Within r2SCAN meta-GGA, KInSb₃P (space group Pnma, #62) is found to have a K0 of 25 GPa.
Li₂Ca₃Pr₃Zn₄ (space group P4/mmm, #123) was studied in r2SCAN meta-GGA, where its shear modulus μ equals 19 GPa and its Young modulus equals 47 GPa.